amorphous phase of LaAlO3, reaction La-O + H2O → La-OH + H-O of one molecule with one La-O bond, at one 2.67 Å bond picked as typical, with the attacked La bonded to 7 O, and the leaving O to 1 Al and 3 La at angles of 100°, 102° and 103° to the bond, in the product by r2SCAN+rVV10 (remark: a learned potential made the glass; other bonds change too; the molecule falls apart with no barrier) -> attacked-La Bader charge 2.11 e, Bader charge on the leaving O atom -1.46 e, QTAIM charge of the molecule's O atom -1.47 e, Bader charge of the transferred hydrogen 0.62 e